Task: estimate the LAK on r2SCAN geometries result for an O atom (bonded to 1 Ga and 2 Zn at 1.83 to 1.91 Å) in InGaZnO4 quenched into the amorphous state at 270 K ps⁻¹ (defect-free, melt-quenched sample 3) (remark: such values missed their lab check; a learned potential made the glass).
Answer: nuclear quadrupole coupling constant C_Q of ¹⁷O 4.88 MHz

Q: What does DFT-PBEsol give for the band of the Mo-O stretch of O bonded to Mo and Si (mixed with the Si-O stretch of O bonded to Mo and Si; one mode per cell) at the reacting site before the step O-MoCl4* + H2O → O-MoCl3(OH)* + HCl (earlier: MoCl5 binds at O-H and loses Cl as HCl) on hydroxylated (101) face of α-cristobalite SiO2 with 4.9 OH nm⁻² present as single silanols (slab model with a cell area of 1.6 nm²) (remark: not checked against measurements)?
A: The IIR per cell (E ⊥ surface) is 470 km/mol.

Task: estimate the optB88-vdW//rev-vdW-DF2 result for the reaction Ni(dmap)* + H* → Ni* + Hdmap* on Ni-terminated δ-Ni2Si(100) (axes b < a < c) (Hdmap: 1-dimethylamino-2-propanol, dmap: 1-dimethylamino-2-propoxide) (remark: this method puts whole depositions too far uphill).
Answer: energy of reaction with all species adsorbed separately 0.32 eV

Q: What does PBEsol ΔSCF on HSE06 geometries give for an N atom (bonded to 3 Si at 1.73 to 1.86 Å; 3.0 Å from the defect's centre; 3.9 Å into the amorphous Si3N4 from the interface at the N face (000-1) of Al0.25Ga0.75N) at an N vacancy (charge +2; spin moment 1 μB; 1.8 Å into the amorphous Si3N4 from the interface at the N face (000-1) of Al0.25Ga0.75N) in a stack of Si3N4 on the polar faces of Al0.25Ga0.75N (remark: atoms' shifts narrowly missed their lab check; one small model of the interface; the mean of any spin-split line)?
A: The N 1s core-level shift relative to the same atom in the defect-free structure is 0.97 eV.